| Formula | Space group | Theory | Remark | Energy of formation [eV per atom] |
|---|---|---|---|---|
| TiAgAl5 | P4/mmm, #123 | PET-OMAD-S (machine-learned potential) | doubtful: it relaxed to a cell whose proportions differ from the given one's by over 8% | -0.12 |
| LiAgIn2S4 | I-4, #82 | PET-OMat-S (machine-learned potential) | - | -0.70 |
| MgAg2SiS4 | I-4, #82 | PET-OMat-S (machine-learned potential) | - | -0.67 |
| B4PAs2Sb | Pmm2 | PET-OMat-S (machine-learned potential) | - | 0.06 |